Simulation summary

| formula | system | functional | QTAIM atomic charge of As in the ground state [e] | defect-induced change in the Bader charge on arsenic [e] |
|---|---|---|---|---|
| gallium monoarsenide | Ir interstitial, charge -1, atom: As with 3 Ga at 2.43 Å, 2.2 Å from the defect | r²SCAN | -0.60 | 0.07 |